First-principles data

| Crystal | Symmetry | System | Method | Result |
|---|---|---|---|---|
| SiO2 | Ibam | Cd substituting for Si (site 2 of 2), 16.7% Cd | r2SCAN | optical reflectivity at a wavelength of 589 nm 7.517 %; RI at 589 nm 1.595; 589 nm extinction coefficient 0.406; RI at 193 nm 1.613; 193 nm extinction coefficient 0.209 |
| Ag1 Br5 Cl1 Cs2 Cu1 | I4mm | - | PBEsol | optical reflectivity at a wavelength of 589 nm 16.68 %; RI at 589 nm 1.359; 589 nm extinction coefficient 0.980; RI at 193 nm 2.232; 193 nm extinction coefficient 0.653 |
| Ti3Ir2PdZnIn2 | Amm2 | - | PBEsol | optical reflectivity at a wavelength of 589 nm 56.13 %; RI at 589 nm 3.338; 589 nm extinction coefficient 3.408; RI at 193 nm 1.308; 193 nm extinction coefficient 2.006 |
| ScPtSn intermetallic | P-62m | - | TM | optical reflectivity at a wavelength of 589 nm 52.91 %; RI at 589 nm 4.173; 589 nm extinction coefficient 2.948; RI at 193 nm 1.480; 193 nm extinction coefficient 2.403 |
| Ba2 Ge1 Pb1 S8 Sr2 | Pm | - | HSE06 | optical reflectivity at a wavelength of 589 nm 17.08 %; RI at 589 nm 2.409; 589 nm extinction coefficient 0.000; RI at 193 nm 2.542; 193 nm extinction coefficient 1.361 |
| scandium iron ruthenium silicide (Sc<sub>3</sub>FeRu<sub>2</sub>Si<sub>3</sub>) | Amm2 | - | r2SCAN | optical reflectivity at a wavelength of 589 nm 47.87 %; RI at 589 nm 3.847; 589 nm extinction coefficient 2.454; RI at 193 nm 1.832; 193 nm extinction coefficient 2.080 |
| lonsdaleite Ge | - | point defect Be<sub>Ge</sub>, doped with 6.25% beryllium | PBEsol | optical reflectivity at a wavelength of 589 nm 42.93 %; RI at 589 nm 4.441; 589 nm extinction coefficient 1.234; RI at 193 nm 0.840; 193 nm extinction coefficient 2.485 |
| calcium silver copper phosphide (Ca<sub>2</sub>AgCu<sub>3</sub>P<sub>4</sub>) | P-4m2 | point defect Sb<sub>P</sub> (site 3 of 3), doped with 25% antimony | TASK | optical reflectivity at a wavelength of 589 nm 23.08 %; 589 nm extinction coefficient 1.238; RI at 193 nm 1.566; 193 nm extinction coefficient 1.880 |
| NaHS | Pmc21 | - | evGW0@r²SCAN | optical reflectivity at a wavelength of 589 nm 5.076 %; RI at 589 nm 1.582; 589 nm extinction coefficient 0.000; RI at 193 nm 1.912; 193 nm extinction coefficient 0.136 |
| Mg2ZrAu2Ga2 | C2/m | - | LAK | optical reflectivity at a wavelength of 589 nm 40.64 %; RI at 589 nm 2.844; 589 nm extinction coefficient 2.095; RI at 193 nm 1.076; 193 nm extinction coefficient 2.003 |
| Ge2 O5 Sr1 | P-1 | - | G0W0+BSE | optical reflectivity at a wavelength of 589 nm 9.475 %; RI at 589 nm 1.889 |
| cadmium silicide (Cd<sub>2</sub>Si) | Fm-3m | - | r2SCAN | optical reflectivity at a wavelength of 589 nm 55.78 %; 589 nm extinction coefficient 3.354; 193 nm extinction coefficient 1.924 |
| SrPbH6 | R-3 | - | PBEsol | optical reflectivity at a wavelength of 589 nm 35.30 %; RI at 589 nm 3.157; RI at 193 nm 1.599; 193 nm extinction coefficient 2.115 |
| O1 Se4 Te1 | C2 | - | rev-vdW-DF2 | optical reflectivity at a wavelength of 589 nm 48.23 %; 589 nm extinction coefficient 2.060; RI at 193 nm 1.502; 193 nm extinction coefficient 1.252 |
| Y<sub>2</sub>AlCo<sub>2</sub>Ir intermetallic | C2/m | - | r2SCAN | optical reflectivity at a wavelength of 589 nm 55.80 %; RI at 589 nm 3.059; 589 nm extinction coefficient 3.348; RI at 193 nm 1.308; 193 nm extinction coefficient 1.716 |
| CoAg3Al4 | C222 | - | r2SCAN | optical reflectivity at a wavelength of 589 nm 67.64 %; RI at 589 nm 2.828; 589 nm extinction coefficient 4.505; RI at 193 nm 0.884; 193 nm extinction coefficient 1.864 |
| ordered Mg<sub>0.125</sub>Zn<sub>0.875</sub>O | I-4m2 | point defect Cu<sub>Zn</sub> (site 2 of 2), 1-in-14 replacement | GAM | optical reflectivity at a wavelength of 589 nm 12.96 %; RI at 589 nm 2.035; 589 nm extinction coefficient 0.375; RI at 193 nm 1.946; 193 nm extinction coefficient 0.596 |
| La<sub>2</sub>Cu<sub>3</sub>ZnSn<sub>4</sub> intermetallic | P-4m2 | - | PBEsol | optical reflectivity at a wavelength of 589 nm 57.56 %; RI at 589 nm 3.289; 589 nm extinction coefficient 3.550; RI at 193 nm 1.000; 193 nm extinction coefficient 2.338 |
| Hf2In4Ga | P4/mbm | neutral Ga vacancy, 28-atom cell | PBEsol | optical reflectivity at a wavelength of 589 nm 56.61 %; RI at 589 nm 3.361; 589 nm extinction coefficient 3.460; RI at 193 nm 0.803; 193 nm extinction coefficient 2.487 |
| LaPd<sub>4</sub>Al<sub>3</sub> intermetallic | C2/m | - | r2SCAN | optical reflectivity at a wavelength of 589 nm 68.03 %; RI at 589 nm 1.248; 589 nm extinction coefficient 3.249; RI at 193 nm 1.487; 193 nm extinction coefficient 1.623 |
| Ge6 Mo2 Nb1 Si2 W1 | Imm2 | - | revTPSS | optical reflectivity at a wavelength of 589 nm 56.56 %; RI at 589 nm 5.398; 589 nm extinction coefficient 2.961; RI at 193 nm 2.079; 193 nm extinction coefficient 3.948 |
| tungsten iron silicide (WFe<sub>3</sub>Si<sub>2</sub>) | P4/mmm | - | r2SCAN | optical reflectivity at a wavelength of 589 nm 54.31 %; RI at 193 nm 2.545 |
| gold boride (AuB) | Fmmm | - | PBEsol | optical reflectivity at a wavelength of 589 nm 33.21 %; RI at 589 nm 1.710; 589 nm extinction coefficient 1.702; RI at 193 nm 1.673; 193 nm extinction coefficient 1.789 |
| ordered Ag<sub>2</sub>Te<sub>0.5</sub>Se<sub>1.5</sub>S | Cm | - | r2SCAN | optical reflectivity at a wavelength of 589 nm 44.63 %; RI at 589 nm 2.880; 589 nm extinction coefficient 2.398; RI at 193 nm 1.267; 193 nm extinction coefficient 1.607 |